## ferroelectric orthorhombic hafnium oxide, Au_i defect
HSE06 results
remark: a lower state may be missing; the carriers may be the host's own; a charge may not be stable; a further charge may be stable; this method missed its lab check
highest stable charge q: 4 e

## gas-phase reaction AlH2Br → AlHBr + H
a collision-limit estimate on PBE0-D3(BJ) results
remark: not checked against measurements
upper limit of log10 k∞ (k∞ in s⁻¹) at 200 °C: -19.3
upper limit of log10 k∞ (k∞ in s⁻¹) at 300 °C: -13.0
upper limit of log10 k∞ (k∞ in s⁻¹) at 400 °C: -8.5

## tetragonal molybdenum disilicide (MoSi2) in I4/mmm, no. 139, free-standing [001] nanowire (d = 1.28 nm), 75 atoms per unit cell, composition Mo25Si50
r2SCAN results
remark: magnetic here, unlike the bulk, perhaps spuriously
mean relative bond-length change Δd/d0 on relaxing the ideal bulk-truncated structure: -1.1 %
maximum wire width measured from nucleus to nucleus: 12.6 Å

## alpha-quartz silica in P3221, no. 154, F_O–F_O, charge -1, spin 1/2, about C1 symmetry, nucleus: Si with 3 O at 1.65 to 1.68 Å and 1 Si at 2.35 Å, 2.35 Å from the atom with the most spin
HSE06 results
remark: this charge is never the stable one; the isotropic part lacks core polarization
smallest-magnitude principal value of the ²⁹Si hyperfine tensor: -497 MHz
intermediate-magnitude principal value of the ²⁹Si hyperfine tensor: -509 MHz
²⁹Si A-tensor eigenvalue of greatest magnitude: -577 MHz